With r²SCAN+U, we obtain for CaCo2O4 in Pmmn a G-modulus of 79 GPa and a modulus of elasticity of 204 GPa.
Calculations on MgMo2O7 (magnesium dimolybdate) in Pa-3 with r²SCAN+U yield a G-modulus of 22 GPa and a modulus of elasticity of 53 GPa.
With r²SCAN, we obtain for Ca5Ag2Bi in I4/mcm a G-modulus of 17 GPa and a modulus of elasticity of 43 GPa.
Calculations on wolframite-type scandium tantalate with r²SCAN yield a G-modulus of 79 GPa and a modulus of elasticity of 209 GPa.
Calculations on Ca5Ge2Bi in I4/mcm with r²SCAN yield a G-modulus of 32 GPa and a modulus of elasticity of 77 GPa.
Calculations on Ag2CdSiS4 in Pmn2_1 with r²SCAN+rVV10 yield a G-modulus of 15 GPa and a modulus of elasticity of 42 GPa.
Calculations on Ni7PdSi8 in P-1 with r²SCAN yield a G-modulus of 84 GPa and a modulus of elasticity of 219 GPa.
With r²SCAN+rVV10, we obtain for Rb2SeS2 in Cmc2_1 a G-modulus of 12 GPa and a modulus of elasticity of 29 GPa.
With r²SCAN, we obtain for TiV3 in P4/nmm a G-modulus of 50 GPa and a modulus of elasticity of 131 GPa.
With r²SCAN, we obtain for LaCuOSe (lanthanum copper oxyselenide) in P4/nmm a G-modulus of 33 GPa and a modulus of elasticity of 88 GPa.